Computed values

Within HISS, triclinic Ti9O17 (P-1, triclinic) ((010)-plane biaxial strain: -2%) is found to have a DOS within ~0.4 eV of E_F of 0.276 states/eV per atom.